Calculated properties

Within r²SCAN, Ba2Sn3O8 (C2/m) is found to have a D_calc of 5.98 g/cm³, an E_hull (compound itself excluded from the hull) of 46 meV atom⁻¹ and an E_coh of 5.09 eV atom⁻¹.